Simulation summary

1. trigonal Ti$_2$COF (space group P3m1, No. 156): r2SCAN+rVV10, for the best-conducting or the mean polarisation threshold energy for interband transitions to give ε″ = 1 (most conductive or averaged polarisation) 0.54 eV, energy of the lowest-lying plasmon mode for the most conducting or the mean polarization 7.16 eV
2. orthorhombic Th$_2$Se$_4$SCl (space group Pmm2, No. 25): r2SCAN+rVV10, for the best-conducting or the mean polarisation threshold energy for interband transitions to give ε″ = 1 (most conductive or averaged polarisation) 1.50 eV, energy of the lowest-lying plasmon mode for the most conducting or the mean polarization 15.30 eV
3. hexagonal CaZnPb (space group P6$_3$mc, No. 186): r2SCAN, for the best-conducting or the mean polarisation threshold energy for interband transitions to give ε″ = 1 (most conductive or averaged polarisation) 0.47 eV
4. tetragonal SrPtN (space group P4/mmm, No. 123): r2SCAN, for the best-conducting or the mean polarisation threshold energy for interband transitions to give ε″ = 1 (most conductive or averaged polarisation) 0.77 eV, energy of the lowest-lying plasmon mode for the most conducting or the mean polarization 3.97 eV